According to DFT-r2SCAN, the (100) surface of FeAl (space group P21/m) has an E$_{surf}$ of 1.93 J m⁻².
At the DFT-r2SCAN level, a (331) slab of half-Heusler ZrCoBi (spin polarisation off) (remark: may be polar) shows an E$_{surf}$ of 1.74 J m⁻².
According to r2SCAN+rVV10, the (012) surface of (COS)(CO2)7 (space group P21) has an E$_{surf}$ of 0.13 J m⁻².
According to DFT-r2SCAN, a (112) slab of NaSrB$_{2}$S$_{4}$ (space group I4/mcm) (remark: perhaps lowered by a distortion) has an E$_{surf}$ of 0.01 J m⁻².
According to DFT-r2SCAN, a (102) slab of Y$_{2}$Zn (space group Pnma) has an E$_{surf}$ of 1.28 J m⁻².
At the DFT-r2SCAN level, the (10-12) surface of Sr5V3O12I (space group P63/m) shows an E$_{surf}$ of 0.59 J m⁻².
At the DFT-r2SCAN level, a (021) slab of YScS$_{3}$ (space group Cmcm) shows an E$_{surf}$ of 0.70 J m⁻².
At the r2SCAN+rVV10 level, a (100) slab of CuAu-I ordered InGaAs$_{2}$ (space group P$\bar{4}$m2) shows an E$_{surf}$ of 0.75 J m⁻².
According to DFT-r2SCAN, a (010) slab of La$_{2}$Ir$_{2}$O$_{7}$ (space group Cmc2$_{1}$) has an E$_{surf}$ of 0.74 J m⁻².
According to r2SCAN+rVV10, a (001) slab of AgCu$_{2}$NbTe$_{4}$ (space group P$\bar{4}$2m) (remark: may be polar) has an E$_{surf}$ of 0.61 J m⁻².
At the r2SCAN+rVV10 level, a (01$\bar{1}$2) slab of CdCN$_{2}$ (cadmium cyanamide) (space group R$\bar{3}$m) shows an E$_{surf}$ of 0.56 J m⁻².
According to DFT-r2SCAN, a (0001) slab of YCu$_{2}$ (space group P6/mmm) has an E$_{surf}$ of 1.34 J m⁻².
At the r2SCAN+rVV10 level, a (10$\bar{1}$0) slab of LiBiTeI$_{2}$ (space group P3m1) (remark: perhaps lowered by a distortion) shows an E$_{surf}$ of 0.26 J m⁻².
At the r2SCAN+rVV10 level, a (01$\bar{1}$1) slab of Cd$_{8}$TeS$_{15}$ (space group R3) shows an E$_{surf}$ of 0.54 J m⁻².
According to DFT-r2SCAN, a (210) slab of Ru$_{2}$AlSi (space group Fm$\bar{3}$m) has an E$_{surf}$ of 2.64 J m⁻².
According to DFT-r2SCAN, a (01$\bar{1}$5) slab of Mg$_{8}$Si$_{7}$PoF$_{48}$ (space group R$\bar{3}$) (remark: may be polar) has an E$_{surf}$ of 0.91 J m⁻².
At the r2SCAN+rVV10 level, a (010) slab of SrTa$_{2}$Se$_{4}$ (space group Pbcm) shows an E$_{surf}$ of 0.87 J m⁻².
According to DFT-r2SCAN, a (001) slab of TiSi$_{2}$O$_{6}$ (space group P$\bar{1}$) has an E$_{surf}$ of 0.03 J m⁻².
At the DFT-r2SCAN level, a (001) slab of ZrTaSi (space group I4/mmm) shows an E$_{surf}$ of 1.87 J m⁻².
At the r2SCAN+rVV10 level, a (213) slab of Cu$_{2}$AuPS$_{4}$ (space group I$\bar{4}$2m) (remark: may be polar) shows an E$_{surf}$ of 0.48 J m⁻².
At the DFT-r2SCAN level, a (001) slab of Ba$_{8}$Ag$_{2}$As$_{2}$Se$_{3}$S (space group P$\bar{4}$m2) shows an E$_{surf}$ of 0.35 J m⁻².
According to DFT-r2SCAN, a (21$\bar{3}$1) slab of TaS (tantalum monosulfide) (space group P$\bar{6}$m2) has an E$_{surf}$ of 0.72 J m⁻².
At the DFT-r2SCAN level, the (01-12) surface of Zr5C3S2 (space group R-3m) shows an E$_{surf}$ of 1.86 J m⁻².
According to DFT-r2SCAN, a (0001) slab of W$_{2}$N (ditungsten nitride) (space group P6$_{3}$/mmc) has an E$_{surf}$ of 2.47 J m⁻².
According to DFT-r2SCAN, the (110) surface of MgGa2GeN4 (space group Pmn21) has an E$_{surf}$ of 1.73 J m⁻².
At the DFT-r2SCAN level, a (104) slab of RhIrCu$_{2}$ (space group P4/nmm) shows an E$_{surf}$ of 2.04 J m⁻².
At the DFT-PBEsol level, a (20$\bar{2}$1) slab of Hf$_{5}$Ir$_{3}$B (space group P6$_{3}$/mcm) shows an E$_{surf}$ of 2.19 J m⁻².
According to r2SCAN+rVV10, a (0001) slab of PtTe (space group R$\bar{3}$m) has an E$_{surf}$ of 0.32 J m⁻².
At the DFT-r2SCAN level, the (0001) surface of Al8Si3C9 (space group R-3) shows an E$_{surf}$ of 0.88 J m⁻².
According to DFT-r2SCAN, a (10$\bar{1}$7) slab of ScNbFe$_{3}$Ni (space group R3m) has an E$_{surf}$ of 2.42 J m⁻².
At the DFT-r2SCAN level, a (320) slab of Lu$_{2}$InSi$_{2}$ (space group Pbam) shows an E$_{surf}$ of 1.00 J m⁻².
At the r2SCAN+rVV10 level, the (001) surface of Sc5Te4Se4 (space group C2/m) shows an E$_{surf}$ of 0.50 J m⁻².